Computed values

Formula, Method, Hf-Si bond length to the leaving ligand in the reactant [Å], Total Wiberg-Mayer bond order to the leaving ligand, Relaxed force constant of the bond that breaks [N/m], "q_Bader(LG), reactant (LG = leaving group) [e]", "Vertical bond dissociation energy, electronic energy only [kJ mol⁻¹]"
gas-phase reaction Hf(SiMe3)Cl3 → HfCl3 + SiMe3, PBE0-D3(BJ), 2.705, 0.88, 117, -0.20, 264
the gas-phase reaction Hf(SiH3)4 → Hf(SiH3)3 + SiH3, PBE0-D3(BJ), 2.728, 0.92, 112, -0.44, 262